DFT results

r²SCAN + SOC predicts that hole transport in orthorhombic BeGeAsP in I2_12_12_1, #24 (remark: The undoped crystal's own electrons and holes change the coefficient by 10 μV/K or more up to 10¹⁸ per cm³ at 900 K, and the second set's often at heavier doping and lower temperature too. Those values hang on the gap, and on giving electrons and holes the same relaxation time. r2SCAN usually makes a gap too narrow. HSE06 gives these bands a gap of 1.32 eV) has a largest ratio of power factor to scattering time at room temperature of 10 ×10¹⁰ W/(m K² s), a largest ratio of power factor to scattering time at 600 K of 34 ×10¹⁰ W/(m K² s) and a largest ratio of power factor to scattering time at 900 K of 66 ×10¹⁰ W/(m K² s).

r²SCAN + SOC predicts that n-type carriers in monoclinic LiYO2 has a largest ratio of power factor to scattering time at room temperature of 2.9 ×10¹⁰ W/(m K² s), a largest ratio of power factor to scattering time at 600 K of 8.1 ×10¹⁰ W/(m K² s) and a largest ratio of power factor to scattering time at 900 K of 14 ×10¹⁰ W/(m K² s).

HSE06 + SOC predicts that hole transport in gittinsite (CaZrSi2O7) has a largest ratio of power factor to scattering time at room temperature of 13 ×10¹⁰ W/(m K² s), a largest ratio of power factor to scattering time at 600 K of 19 ×10¹⁰ W/(m K² s) and a largest ratio of power factor to scattering time at 900 K of 19 ×10¹⁰ W/(m K² s).

HSE06 + SOC predicts that n-type carriers in rhombohedral K2SrBe2F8 in R-3m, #166 has a largest ratio of power factor to scattering time at room temperature of 3.1 ×10¹⁰ W/(m K² s), a largest ratio of power factor to scattering time at 600 K of 8.8 ×10¹⁰ W/(m K² s) and a largest ratio of power factor to scattering time at 900 K of 16 ×10¹⁰ W/(m K² s).

r²SCAN + SOC predicts that hole transport in rhombohedral BaPbF6 in R-3, #148 (remark: The holes are so heavy that they may hop rather than move in bands, which the calculation assumes) has a largest ratio of power factor to scattering time at room temperature of 18 ×10¹⁰ W/(m K² s), a largest ratio of power factor to scattering time at 600 K of 19 ×10¹⁰ W/(m K² s) and a largest ratio of power factor to scattering time at 900 K of 19 ×10¹⁰ W/(m K² s).

r²SCAN + SOC gives hole transport in orthorhombic Cs2LiPO4 in Cmc2_1, #36 (remark: The holes are so heavy that they may hop rather than move in bands, which the calculation assumes) a largest ratio of power factor to scattering time at room temperature of 9.9 ×10¹⁰ W/(m K² s), a largest ratio of power factor to scattering time at 600 K of 12 ×10¹⁰ W/(m K² s) and a largest ratio of power factor to scattering time at 900 K of 12 ×10¹⁰ W/(m K² s).

r²SCAN + SOC predicts that holes in Rb2Bi2(SeO3)3F2 in Cm has a largest ratio of power factor to scattering time at room temperature of 7.4 ×10¹⁰ W/(m K² s), a largest ratio of power factor to scattering time at 600 K of 9.5 ×10¹⁰ W/(m K² s) and a largest ratio of power factor to scattering time at 900 K of 9.4 ×10¹⁰ W/(m K² s).

HSE06 + SOC predicts that hole transport in triclinic Zr2ON2 in P1, #1 has a largest ratio of power factor to scattering time at room temperature of 8.4 ×10¹⁰ W/(m K² s), a largest ratio of power factor to scattering time at 600 K of 13 ×10¹⁰ W/(m K² s) and a largest ratio of power factor to scattering time at 900 K of 14 ×10¹⁰ W/(m K² s).

r²SCAN + SOC predicts that hole transport in orthorhombic ZrS3 in Cmcm, #63 (remark: The undoped crystal's own electrons and holes change the coefficient by 10 μV/K or more up to 10¹⁸ per cm³ at 900 K, and the second set's often at heavier doping and lower temperature too. Those values hang on the gap, and on giving electrons and holes the same relaxation time. r2SCAN usually makes a gap too narrow. HSE06 gives these bands a gap of 1.82 eV) has a largest ratio of power factor to scattering time at room temperature of 7.9 ×10¹⁰ W/(m K² s), a largest ratio of power factor to scattering time at 600 K of 25 ×10¹⁰ W/(m K² s) and a largest ratio of power factor to scattering time at 900 K of 41 ×10¹⁰ W/(m K² s).

HSE06 + SOC gives holes in 1T-PtS2 in P-3m1 a largest ratio of power factor to scattering time at room temperature of 16 ×10¹⁰ W/(m K² s), a largest ratio of power factor to scattering time at 600 K of 38 ×10¹⁰ W/(m K² s) and a largest ratio of power factor to scattering time at 900 K of 66 ×10¹⁰ W/(m K² s).

r²SCAN + SOC predicts that electrons in Se2S in P21 has a largest ratio of power factor to scattering time at room temperature of 24 ×10¹⁰ W/(m K² s), a largest ratio of power factor to scattering time at 600 K of 52 ×10¹⁰ W/(m K² s) and a largest ratio of power factor to scattering time at 900 K of 74 ×10¹⁰ W/(m K² s).

HSE06 + SOC predicts that hole transport in wurtzite GaAs in P6_3mc, #186 has a largest ratio of power factor to scattering time at room temperature of 3.8 ×10¹⁰ W/(m K² s), a largest ratio of power factor to scattering time at 600 K of 15 ×10¹⁰ W/(m K² s) and a largest ratio of power factor to scattering time at 900 K of 31 ×10¹⁰ W/(m K² s).

r²SCAN + SOC predicts that hole transport in cubic Tl3NbS4 in I-43m, #217 has a largest ratio of power factor to scattering time at room temperature of 26 ×10¹⁰ W/(m K² s), a largest ratio of power factor to scattering time at 600 K of 45 ×10¹⁰ W/(m K² s) and a largest ratio of power factor to scattering time at 900 K of 54 ×10¹⁰ W/(m K² s).

r²SCAN + SOC gives hole transport in cubic Er3AlC in Pm-3m, #221 (remark: The undoped crystal's own electrons and holes change the coefficient by 10 μV/K or more up to 10²⁰ per cm³ at 300 K, up to 10²¹ at 600 K and up to 10²¹ at 900 K, and the second set's often at heavier doping and lower temperature too. Those values, of which some even have their sign reversed, hang on the overlap, and on giving electrons and holes the same relaxation time. r2SCAN can close a real gap. In the DFT code and without spin-orbit coupling, HSE06 gives these bands no gap) a largest ratio of power factor to scattering time at room temperature of 7.5 ×10¹⁰ W/(m K² s), a largest ratio of power factor to scattering time at 600 K of 18 ×10¹⁰ W/(m K² s) and a largest ratio of power factor to scattering time at 900 K of 18 ×10¹⁰ W/(m K² s).

HSE06 + SOC predicts that n-type carriers in tetragonal Ag2CuPTe4 in I-4, #82 has a largest ratio of power factor to scattering time at room temperature of 5.4 ×10¹⁰ W/(m K² s), a largest ratio of power factor to scattering time at 600 K of 15 ×10¹⁰ W/(m K² s) and a largest ratio of power factor to scattering time at 900 K of 26 ×10¹⁰ W/(m K² s).

HSE06 + SOC predicts that n-type carriers in rhombohedral NaSr3BiO6 in R-3c, #167 has a largest ratio of power factor to scattering time at room temperature of 2.7 ×10¹⁰ W/(m K² s), a largest ratio of power factor to scattering time at 600 K of 7.4 ×10¹⁰ W/(m K² s) and a largest ratio of power factor to scattering time at 900 K of 13 ×10¹⁰ W/(m K² s).